amorphous InGaZnO4 of low density (5.24 g/cm³), Zn atom (bonded to 4 O at 1.93 to 2.02 Å) (the lower in coupling of 2 such), defect-free, quenched sample 8 | r2SCAN with semicore states (remark: such values missed their lab check; a learned potential made the glass) | C_Q(⁶⁷Zn): -23.6 MHz